{"formula": "Ba3 Ni1 O4", "sg": "R-3c", "xc": "r2SCAN0", "total spin moment ms of the cell [μB]": 8, "maximum atom-resolved spin moment [μB]": 1.626}